Calculated properties

When oxygen vacancy near the a-La2O3/a-HfO2 interface (5.2 Å from interface 2 in a-HfO2, coordinated by 3 Hf, EF at the a-La2O3 VBM, chemical potential referenced to O2 molecules) is calculated with HISS (remark: one site in one model; not checked against measurements), the ΔEf, charge state -1 is 11.27 eV and the ΔEf, charge state -2 is 16.15 eV.

When interstitial H near the interface of SiO2 on the polar faces of 4H-SiC (2.4 Å into the 4H-SiC from interface 2, the C face, (000-1), of 4H-SiC against SiO2, bonded to 1 C + 1 Si at charge +1, bonded to 1 C at charge -1, Fermi level at the VBM of 4H-SiC, against H2 molecules) is calculated with HISS (remark: one site in one model; involves a charge that breaks a bond of the interface's own; not checked against measurements), the ΔEf, charge state 0 is 0.38 eV and the ΔEf, charge state -1 is 2.88 eV.